First-principles data

crystal & case & theory & remark & result \\
\hline
F⁻-induced Si–Si bond scission in the silicon model cluster Si(OH)$_{3}$–SiH$_{3}$ in water & 2 additional explicit water molecules, 1 M etchant, associative mechanism & ωB97M-V/SMD//B3LYP-D4 & this method missed its lab check & ΔE$_{el}$(separated reactants → product complex) -148.0 kJ/mol \\
bixbyite In$_{2}$O$_{3}$ & silicon–oxygen defect pair ($\mathrm{Si_{In}}$–$\mathrm{O_{i}}$), charge 0, spin 1/2, on the In site with 6 O at a mean 2.19 Å, about C1 symmetry, nucleus: In with 6 O at 2.09 to 2.29 Å, 2.25 Å from the atom with the most spin & PBEsol on HSE06 geometries & this charge is never the stable one; the isotropic part lacks core polarization & isotropic hyperfine coupling constant a$_{iso}$ for ¹¹⁵In -71.1 MHz; ¹¹⁵In anisotropic HF coupling A$_{aniso}$ (A∥ = A$_{iso}$ + 2A_aniso) -1.72 MHz \\
the gas-phase reaction In(NiPr2)3 → InH(NiPr2)2 + iPrN=CMe2 & - & transition-state theory on ωB97M(2)//PBE0-D3(BJ) & not checked against measurements & log10 of the high-pressure-limit unimolecular rate constant k∞ in s⁻¹ at 200 °C -2.1; log10 of the high-pressure-limit unimolecular rate constant k∞ in s⁻¹ at 300 °C 0.6; log10 of the high-pressure-limit unimolecular rate constant k∞ in s⁻¹ at 400 °C 2.5 \\
aqueous half-reaction [Fe(OH)4]⁻ + H⁺ + e⁻ ⇌ [Fe(OH)3(H2O)]⁻ & - & ωB97M-V/SMD//B3LYP-D4 with no outer waters & this method missed its lab check; the method's mean absolute error on like measurements is 0.49 V & standard potential E° vs. SHE 0.10 V \\
aqueous [Ru(C6H5O7)(H2O)3] & octahedral, doublet, ligand bound by 1 alcohol O and 2 carboxyl O, protonated at carboxyl O; ligand, in any protonation state: citrate & ωB97M-V/SMD//B3LYP-D4 with no outer waters & - & Wiberg bond order from Ru to the ligand's alcohol O 0.76; minimum WBI of the Ru–O bonds to the ligand's carboxyl donor atoms 0.43; largest Wiberg bond index between Ru and a carboxyl O of the ligand 0.44; lowest Ru–OH2 Wiberg bond index 0.26; greatest Ru–O$_{w}$ Wiberg index among the water ligands 0.29 \\
amorphous Ta$_{2}$O$_{5}$ with 4.7 OH/nm² & reaction C5H7O2* + H* → Hacac at a full inhibitor layer of acetylacetone (enol) (bound by Hacac + OH* → C5H7O2* + H2O; 3.1 per nm²), A = 1.27 nm² per cell & r2SCAN+rVV10 & one patch of a glass that a learned potential made; other bonds change too; the slab has a lower form & d$_{TS}$(H–O) of the bond formed in the reaction 1.22 Å; O–H separation at the saddle point for the bond that breaks 1.19 Å; O-Ta interatomic distance at the TS geometry (shorter of two bonds broken in the reaction) 2.09 Å; longer of the two scissile O–Ta bond lengths in the TS geometry 4.01 Å; lower limit of the transition-state imaginary frequency 458 cm-1; zero-point correction to the energy barrier (ΔZPE‡) -0.11 eV \\
a-SiO$_{2}$-coated a-InGaZnO$_{4}$ & added Cl atom (bonded to 1 Si at 2.14 Å and 1 Ga at 2.57 Å with an angle of 112°; 0.6 Å into the amorphous InGaZnO4 from the interface) at an O vacancy with added Cl (charge +1; 0.6 Å into the amorphous InGaZnO4 from the interface) in a stack & HSE06 ΔSCF & atoms' shifts narrowly missed their lab check; one small model of the interface; includes a wider rearrangement of the stack & Cl 2p3/2 core-level binding energy referenced to the a-InGaZnO$_{4}$ VBM (calibrated against one experimental line) 197.22 eV \\
GaAs & substitutional oxygen impurity at the arsenic site, defect charge -1, O relaxes away from the ideal site & HSE06 (partly with r2SCAN force constants) + T-matrix & not checked against measurements; the defect's scattering is probably a little low; a weak resonance can come from the cell's size; from a small supercell, whose images affect the defect strongly & frequency of resonant phonon scattering 1.2 THz \\